bare TiN(100), inhibitor layer of benzoic acid (bound by PhCOOH → C7H5O2* + ½ H2), 1.78 nm² cell / RPBE//r2SCAN+rVV10 (remark: r2SCAN+rVV10 missed its lab check on layers' densities and losses; its electronic state is in doubt) / saturation coverage (until sites run out or further molecules gain over 1.8 eV less than the first): 4.5 molecules per nm²
clean W(110) surface, inhibitor layer of (dimethylamino)dimethyl(3,3,3-trifluoropropyl)silane (bound by SiMe2(C2H4CF3)(NMe2) → SiC6H13NF3* + CH3*), in-plane cell area 1.48 nm² / optB88-vdW//r2SCAN+rVV10 (remark: r2SCAN+rVV10 missed its lab check on layers' densities and losses; this form may be reached only by further steps) / saturation coverage (until sites run out or further molecules gain over 0.7 eV less than the first): 1.3 molecules per nm²
amorphous Si3N4 film surface with NH2 and NH site densities of 4.3 and 4.3 nm⁻², respectively, inhibitor layer of octylphosphonic acid (bound by OctPO3H2 + NH2* → PC8H18O3* + NH3), in-plane cell area 1.16 nm² / optB88-vdW//r2SCAN+rVV10 (remark: r2SCAN+rVV10 missed its lab check on layers' densities and losses; one patch of a glass that a learned potential made; the slab has a lower form) / saturation coverage (until sites run out or further molecules gain over 0.9 eV less than the first): 4.3 molecules per nm²
clean Ru(10-10) surface, inhibitor layer of (dimethylamino)trimethylsilane (bound by SiMe3(NMe2) → SiC5H14N* + ½ H2), in-plane cell area 0.92 nm² / RPBE//r2SCAN+rVV10 (remark: r2SCAN+rVV10 missed its lab check on layers' densities and losses; its electronic state is in doubt) / saturation coverage (until sites run out or further molecules gain over 1.3 eV less than the first): 2.2 molecules per nm²
amorphous TiO2 surface with an OH density of 4.1 nm⁻², inhibitor layer of trimethoxy(propyl)silane (bound by Si(nPr)(OMe)3 + H* → SiC5H13O2* + CH4O), in-plane cell area 1.46 nm² / r2SCAN+rVV10 (remark: this method missed its lab check on layers' densities and losses; one patch of a glass that a learned potential made; sensitive to the site) / saturation coverage (until sites run out or further molecules gain over 0.9 eV less than the first): 2.0 molecules per nm²
HfO2(-111) (monoclinic, hydroxylated, terminal OH 2.3/nm², bridging OH 2.3/nm²), inhibitor layer of butanethiol (bound by BuSH + OH* → C4H9S* + H2O), in-plane cell area 1.31 nm² / r2SCAN+rVV10 (remark: this method missed its lab check on layers' densities and losses; the full layer is unfavourable at 200 °C and 100 Pa) / saturation coverage (until sites run out or further molecules gain over 0.7 eV less than the first): 3.8 molecules per nm²
clean Cu(111) surface, inhibitor layer of diethyl disulfide (bound by Et2S2 → 2 C2H5S*), in-plane cell area 1.48 nm² / optB88-vdW//r2SCAN+rVV10 (remark: r2SCAN+rVV10 missed its lab check on layers' densities and losses) / saturation coverage (until sites run out or further molecules gain over 1.3 eV less than the first): 2.7 molecules per nm²
bare cubic-phase TaN(100) with a distortion, inhibitor layer of (dimethylamino)trimethylsilane (bound by SiMe3(NMe2) → SiC5H14N* + ½ H2), in-plane cell area 1.54 nm² / RPBE//r2SCAN+rVV10 (remark: r2SCAN+rVV10 missed its lab check on layers' densities and losses; its electronic state is in doubt) / saturation coverage (until sites run out or further molecules gain over 0.7 eV less than the first): 1.3 molecules per nm²
GaN(0001) with θ(OH) = 0.75 and θ(H2O) = 0.25 per top-layer Ga atom, inhibitor layer of aniline (bound by aniline + OH* → C6H6N* + H2O), in-plane cell area 1.05 nm² / optB88-vdW//r2SCAN+rVV10 (remark: r2SCAN+rVV10 missed its lab check on layers' densities and losses; sensitive to the site; some protons have moved; the slab has a lower form; this layer may not form) / saturation coverage (until sites run out or further molecules gain over 0.5 eV less than the first): 2.9 molecules per nm²
Si0.5Ge0.5(100), with OH on each dimer's Si and H on its Ge, on alternate sides of the row, inhibitor layer of aniline (bound by aniline → C6H6N* + H*, opening a bond of the surface), 1.22 nm² cell / HSE06-D3(BJ)//r2SCAN+rVV10 (remark: r2SCAN+rVV10 missed its lab check on layers' densities and losses; this layer may not form) / saturation coverage (until sites run out or further molecules gain over 0.6 eV less than the first): 3.3 molecules per nm²
clean NiAl (110) facet, inhibitor layer of butanethiol (bound by BuSH → C4H9S* + ½ H2), in-plane cell area 0.92 nm² / optB88-vdW//r2SCAN+rVV10 (remark: r2SCAN+rVV10 missed its lab check on layers' densities and losses) / saturation coverage (until sites run out or further molecules gain over 0.9 eV less than the first): 6.5 molecules per nm²
disordered RuO2 layer on Ru(0001), with 3.8 OH per nm² (a model of ruthenium's native oxide), inhibitor layer of pyridine (bound by pyridine → pyridine*), 1.57 nm² cell / rev-vdW-DF2//r2SCAN+rVV10 (remark: r2SCAN+rVV10 missed its lab check on layers' densities and losses; its electronic state is in doubt; one more molecule would fit; one patch of a glass that a learned potential made) / saturation coverage (until sites run out or further molecules gain over 0.5 eV less than the first): 1.9 molecules per nm²